Computed values

formula  space group  functional  remark  conduction-band effective mass [m₀]
CaMgSn2O6  No. 146  r2SCAN  -  0.34
Ca10N4SeS3  No. 1  vdW-DF3-opt2  -  0.33
NaLiTe  No. 129  sX-LDA  -  0.20
Fr2NiH4  No. 139  r2SCAN  -  0.51
In4AlP2Sb3  No. 8  r2SCAN  doubtful: the gap is so narrow that the bands may be inverted  0.05
YScTa2Ir4SbP3  No. 6  PBEsol  -  0.27
Ti3SiO8  No. 156  HSE06  -  1.23
NiPtO3  No. 148  PBEsol  not the ground state  2.58